Simulation summary

HSE06 hybrid DFT gives N on O's site next to a vacancy of Al in rhombohedral LaAlO3 [R-3c] (remark: the host may rearrange around N_O–v_Al(+4)) a metastable transition level (+4/+3) above E_v of 1.99 eV and a metastable transition level (+4/+3) below E_c of 3.48 eV.